HfNbPt2S8 (P2/m) was studied in vdW-DF-C09, where its N(E) within ~0.4 eV of EF equals 0.381 states/eV per atom.